DFT results

rev-vdW-DF2 gives Cu(cyclo[CCH2CH2CHCHCH2CH2CH]) adsorbed on Al/Cu-terminated θ-CuAl2(101) a nearest-neighbour Cu_ads–Al_surf distance of 2.52 Å, a d$_{min}$(Cu_ads-Cu_surf) of 2.57 Å, a nearest-neighbour C_ads–Al_surf distance of 2.02 Å, a length of the longest Cu-C bond within the adsorbed species of 2.29 Å and a longest intra-adsorbate C-C bond length of 1.55 Å.